Calculated properties

Q: What does DFT-PBEsol give for polar orthorhombic (Pca21) Hf0.5Zr0.5O2 with Ba on 3.12% of the cation sites and Ta on 6.25% of the cation sites (stress-free, one quasi-random Zr15Hf14Ta2BaO64 cell, single domain, axis 1 the long one and 3 along the polarization as counted from fluorite) (remark: not checked against measurements)?
A: The 33 component of the piezoelectric strain tensor d is -2.5 pm/V, the 31 component of the piezoelectric strain tensor d is -3.5 pm/V, the 32 component of the piezoelectric strain tensor d is -2.3 pm/V, the 15 component of the piezoelectric strain tensor d is -2.5 pm/V, the 24 component of the piezoelectric strain tensor d is 10.3 pm/V and the d33,f (clamped film, along c) is -4.36 pm/V.

Q: What does DFT-PBEsol give for polar orthorhombic ZrO₂ (space group Pca2_1) with 6.25% of the cations replaced by Mg and 6.25% by W (stress-free, one quasi-random Zr28Mg2W2O64 cell, single domain, axis 1 the long one and 3 along the polarization as counted from fluorite) (remark: not checked against measurements)?
A: The 33 component of the piezoelectric strain tensor d is -2.6 pm/V, the 31 component of the piezoelectric strain tensor d is -4.8 pm/V, the 32 component of the piezoelectric strain tensor d is -2.6 pm/V, the 15 component of the piezoelectric strain tensor d is -4.3 pm/V, the 24 component of the piezoelectric strain tensor d is 10.2 pm/V and the d33,f (clamped film, along c) is -4.74 pm/V.

Q: What does DFT-PBEsol give for In-Gd co-doped wurtzite AlN with 8.33% In and 8.33% Gd on the cation sites (stress-free, one quasi-random Al40In4Gd4N48 cell, single domain) (remark: the same calculation in r2SCAN+rVV10 missed its lab check)?
A: The 33 component of the piezoelectric strain tensor d is 7.3 pm/V, the 31 component of the piezoelectric strain tensor d is -3.2 pm/V, the 15 component of the piezoelectric strain tensor d is -4.4 pm/V and the d33,f (clamped film, along c) is 5.04 pm/V.

Q: What does DFT-HSE06 give for polar orthorhombic HfO₂ (space group Pca2_1) with 3.12% of the cations replaced by Mg and 6.25% by Ta (stress-free, one quasi-random Hf29Ta2MgO64 cell, single domain, axis 1 the long one and 3 along the polarization as counted from fluorite) (remark: not checked against measurements)?
A: The 33 component of the piezoelectric strain tensor d is -1.7 pm/V, the 31 component of the piezoelectric strain tensor d is -4.8 pm/V, the 32 component of the piezoelectric strain tensor d is -1.4 pm/V, the 15 component of the piezoelectric strain tensor d is -4.0 pm/V, the 24 component of the piezoelectric strain tensor d is 5.5 pm/V and the d33,f (clamped film, along c) is -3.27 pm/V.

Q: What does r2SCAN+rVV10 give for polar orthorhombic ZrO₂ (space group Pca2_1) with 3.12% of the cations replaced by Si and 3.12% by Ti (stress-free, one quasi-random Zr30SiTiO64 cell, single domain, axis 1 the long one and 3 along the polarization as counted from fluorite) (remark: not checked against measurements; the polar phase is strongly distorted; functionals disagree widely)?
A: The 33 component of the piezoelectric strain tensor d is -5.0 pm/V and the d33,f (clamped film, along c) is -5.95 pm/V.

Q: What does DFT-HSE06 give for wurtzite GaN with Cr on 25% of the cation sites (stress-free, one quasi-random Ga36Cr12N48 cell, single domain) (remark: the same calculation in r2SCAN+rVV10 missed its lab check; uncertain, as one strain is very soft; an electronic state is unsure)?
A: The 33 component of the piezoelectric strain tensor d is 5.7 pm/V, the 31 component of the piezoelectric strain tensor d is -2.3 pm/V and the 15 component of the piezoelectric strain tensor d is -0.1 pm/V.

Task: estimate the r2SCAN+rVV10 result for polar orthorhombic Hf₀.₅Zr₀.₅O₂ (space group Pca2_1) with 3.12% of the cations replaced by Sr and 3.12% by W (stress-free, one quasi-random Hf15Zr15SrWO64 cell, single domain, axis 1 the long one and 3 along the polarization as counted from fluorite) (remark: not checked against measurements).
Answer: 33 component of the piezoelectric strain tensor d -2.7 pm/V, 31 component of the piezoelectric strain tensor d -4.7 pm/V, 32 component of the piezoelectric strain tensor d -2.1 pm/V, 15 component of the piezoelectric strain tensor d -3.5 pm/V, 24 component of the piezoelectric strain tensor d 7.9 pm/V and d33,f (clamped film, along c) -4.65 pm/V

Q: What does r2SCAN+rVV10 give for polar orthorhombic (Pca21) ZrO2 with Mg on 6.25% of the cation sites and Nb on 12.5% of the cation sites (stress-free, one quasi-random Zr26Nb4Mg2O64 cell, single domain, axis 1 the long one and 3 along the polarization as counted from fluorite) (remark: not checked against measurements)?
A: The 33 component of the piezoelectric strain tensor d is -2.5 pm/V, the 31 component of the piezoelectric strain tensor d is -5.4 pm/V, the 32 component of the piezoelectric strain tensor d is -3.2 pm/V, the 15 component of the piezoelectric strain tensor d is -4.0 pm/V, the 24 component of the piezoelectric strain tensor d is 9.9 pm/V and the d33,f (clamped film, along c) is -4.91 pm/V.